{"compound": "Ga2AlAs3", "space_group": "P3m1", "system": "neutral arsenic monovacancy (VAs) (next to 4 Ga), 24 atoms per supercell", "method": "PBE", "average outward relaxation of the first-neighbor shell around the defect [Å]": -0.155, "largest host-atom relaxation distance [Å]": 0.550}
{"compound": "SnGe2", "space_group": "P3m1", "system": "neutral tin monovacancy (VSn) (site 2 of 2), 24 atoms per supercell", "method": "r²SCAN", "average outward relaxation of the first-neighbor shell around the defect [Å]": -0.753, "largest host-atom relaxation distance [Å]": 2.447}
{"compound": "Ge3N4", "space_group": "I-43d", "system": "neutral germanium monovacancy (VGe), 28 atoms per supercell", "method": "PBEsol", "average outward relaxation of the first-neighbor shell around the defect [Å]": 0.011, "largest host-atom relaxation distance [Å]": 0.102}
{"compound": "InAl2N3", "space_group": "Cm", "system": "neutral indium monovacancy (VIn) (site 1 of 2), 36 atoms per supercell", "method": "PBE", "average outward relaxation of the first-neighbor shell around the defect [Å]": 0.071, "largest host-atom relaxation distance [Å]": 0.110}
{"compound": "Mg3ZnF8", "space_group": "Immm", "system": "neutral fluorine monovacancy (VF) (site 1 of 3), 36 atoms per supercell", "method": "PBEsol", "average outward relaxation of the first-neighbor shell around the defect [Å]": 0.033, "largest host-atom relaxation distance [Å]": 0.043}
{"compound": "In2AlP2As", "space_group": "P3m1", "system": "neutral arsenic monovacancy (VAs), 24 atoms per supercell", "method": "PBE", "average outward relaxation of the first-neighbor shell around the defect [Å]": -0.171, "largest host-atom relaxation distance [Å]": 0.429}
{"compound": "Sc4MgZnS8", "space_group": "F-43m", "system": "neutral sulfur monovacancy (VS) (next to 1 Mg and 3 Sc), 28 atoms per supercell", "method": "PBEsol", "average outward relaxation of the first-neighbor shell around the defect [Å]": -0.120, "largest host-atom relaxation distance [Å]": 0.600}
{"compound": "HfTi3CN", "space_group": "Amm2", "system": "neutral carbon-on-nitrogen antisite (CN), 24 atoms per supercell", "method": "PBEsol", "average outward relaxation of the first-neighbor shell around the defect [Å]": 0.023, "largest host-atom relaxation distance [Å]": 0.033}
{"compound": "SnGeSSe3", "space_group": "Pm", "system": "neutral selenium monovacancy (VSe) (site 2 of 6), 24 atoms per supercell", "method": "PBE+D3(BJ)", "average outward relaxation of the first-neighbor shell around the defect [Å]": 0.009, "largest host-atom relaxation distance [Å]": 0.587}
{"compound": "L11 PtCu", "system": "neutral copper monovacancy (VCu), 32 atoms per supercell", "method": "PBE", "average outward relaxation of the first-neighbor shell around the defect [Å]": -0.021, "largest host-atom relaxation distance [Å]": 0.023}
{"compound": "LaYAlGaO6", "space_group": "R3", "system": "neutral yttrium monovacancy (VY), 40 atoms per supercell", "method": "PBE", "average outward relaxation of the first-neighbor shell around the defect [Å]": 0.258, "largest host-atom relaxation distance [Å]": 0.289}
{"compound": "langasite-type Sr3Ga3Si2TaO14", "system": "neutral oxygen monovacancy (VO) (next to 1 Ga and 1 Ta), 46 atoms per supercell", "method": "PBEsol", "average outward relaxation of the first-neighbor shell around the defect [Å]": -0.127, "largest host-atom relaxation distance [Å]": 0.368}